{"formula": "Co₂Mn₁₃", "sg": "C2/m, monoclinic", "xc": "PET-OMat-S (machine-learned potential)", "K_0 [GPa]": 101}
{"formula": "RbAgHgSe2", "sg": "I-4m2", "xc": "DFT-PBEsol", "K_0 [GPa]": 28}
{"formula": "C₂NiSc", "sg": "P4/nmm, tetragonal", "xc": "PET-OMat-S (machine-learned potential)", "K_0 [GPa]": 181}
{"formula": "Al₄La₂MgZn₃", "sg": "P-4m2, tetragonal", "xc": "DFT-HSE06", "K_0 [GPa]": 68}
{"formula": "alpha-PbO2-type silica", "xc": "DFT-PBEsol", "K_0 [GPa]": 309, "measured": "SiO2 (amorphous, fused silica): bulk modulus 36.9 GPa (Corning 7940)"}
{"formula": "Ba₂O₅Zr₂", "sg": "P4/mmm, tetragonal", "xc": "DFT-r2SCAN", "K_0 [GPa]": 117}
{"formula": "As₄Ga₇Sb₃", "sg": "R3, rhombohedral", "case": "constrained to the In₇As₄Sb₃ lattice", "xc": "SevenNet-l3i5 (machine-learned potential)", "K_0 [GPa]": 19}
{"formula": "BaCaCu4O6", "sg": "P21/m", "case": "on the lattice of CaPbCu4O6", "xc": "DFT-r2SCAN", "remark": "doubtful: the k-mesh, or the interpolation on it, may be too coarse", "K_0 [GPa]": 67}